Computed values

formula	space group	functional	formation energy [eV per atom]	experiment
CaBeH$_4$	I4$_1$/a	PBE0	-0.39	-
Ba$_4$Fe$_2$Te$_5$I$_4$	I4/m	r²SCAN+rVV10	-1.37	-
KAg2BS3	Imm2	r²SCAN+rVV10	-0.58	-
Cd$_2$SnBi$_3$	Imm2	r²SCAN	0.09	-
EuTeS3	P21/m	r²SCAN+D3	-0.96	-
NiPd2Cl6	C2/m	r²SCAN+U	-0.73	-
RbUO3Cl	P21/m	r²SCAN+rVV10	-2.95	-
antiperovskite Mn3ZnN	Pm-3m	r²SCAN	-0.36	-
RbOH	Cmc2$_1$	r²SCAN+D3	-1.46	RbOH (P21/m): formation enthalpy -98.9 kcal/mol, or -1.43 eV/atom (298 K)
CeSmAl$_2$O$_6$	Pmc2$_1$	GGA-PBE	-3.21	-
MnCl$_3$	R-3	r²SCAN+U+rVV10	-1.18	-
EuMgHF$_3$	Cmc2$_1$	r²SCAN	-3.06	-
PbS	P21/m	r²SCAN	-0.54	PbS (Fm-3m): formation enthalpy -100.42 kJ/mol (298.15 K)
Mg5Be2B12	R-3m	GGA-PBE	-0.09	-
RhBr$_2$Cl	Fddd	r²SCAN+rVV10	-0.69	-
LiCu$_3$Se$_3$	R-3	r²SCAN+rVV10	-0.42	-